DFT results

monoclinic HfO2, Sr_Hf, spin state with total moment 2 μB for defect charge +2 and 1 μB for defect charge +1, metastable form of the defect at charge +2 by r2SCAN (remark: one charge would lose its carrier to a band; depends on the cell's size; such values missed their lab check) -> emission width at 0 K (electron capture at charge +2) 0.38 eV
beta-Si3N4, Fe_Si, μ_tot(q = -1) = 5 μB, μ_tot(q = -2) = 4 μB by DD-r2SCAN (remark: such values missed their lab check) -> emission width at 0 K (electron capture at charge -1) 0.58 eV, emission width at 0 K (hole capture at charge -2) 0.59 eV
4H-SiC, Ti_i, μ_tot(q = +1) = 3 μB, μ_tot(q = 0) = 2 μB by HSE06 (remark: the spin is unsure; such values missed their lab check) -> emission width at 0 K (hole capture at charge 0) 0.35 eV
diamond cubic Si (Fd-3m, cubic), Se_Si–Se_Si, μ_tot(q = +1) = 1 μB, μ_tot(q = 0) = 0 μB by HISS (remark: depends on the cell's size; such values missed their lab check) -> emission width at 0 K (electron capture at charge +1) 0.04 eV, emission width at 0 K (hole capture at charge 0) 0.05 eV
wurtzite GaN (P63mc, hexagonal), Na_Ga, μ_tot(q = 0) = 2 μB, μ_tot(q = -1) = 1 μB by HISS (remark: such values missed their lab check) -> emission width at 0 K (electron capture at charge 0) 0.44 eV, emission width at 0 K (hole capture at charge -1) 0.41 eV
monoclinic ZrO2 (P21/c), Te on O's site, on the O site with 4 Zr neighbours at a mean 2.21 Å, net spin 0 μB at charge +4 and 1 μB at charge +3 by r2SCAN (remark: it has rearranged away from the named sites; one charge is never the lowest (negative U); the host also self-traps holes; such values missed their lab check) -> emission width at 0 K (hole capture at charge +3) 0.52 eV
low quartz (SiO2), S_O, μ_tot(q = +1) = 1 μB, μ_tot(q = 0) = 0 μB by DD-r2SCAN (remark: such values missed their lab check) -> emission width at 0 K (electron capture at charge +1) 0.67 eV, emission width at 0 K (hole capture at charge 0) 0.66 eV